- In diffusion along the Σ5 (210)[001] symmetric tilt grain boundary in fcc Ir: RPBE (remark: the same calculation in r2SCAN missed its lab check) ΔE_sub of In relative to the most stable In state there 0.00 eV, excess energy of the In_Ir–V_Ir defect complex over the most favorable In state there 0.32 eV, E(In interstitial or interstitialcy) − E(most stable In state there) 1.70 eV